DFT results

clean Ru(0001), HfI4 adsorbed on a full inhibitor layer of aniline (bound by aniline → C6H6N* + ½ H2; 1.9 per nm²), 1.57 nm² surface unit cell by r²SCAN+rVV10 → closest I···Ru contact, I of the molecule to Ru of the surface 2.75 Å, shortest hafnium–nitrogen distance, from the molecule to an inhibitor 2.21 Å, Hf height of the precursor above the pristine layer's top heavy atom 2.1 Å, Bader charge of the adsorbate 0.09 e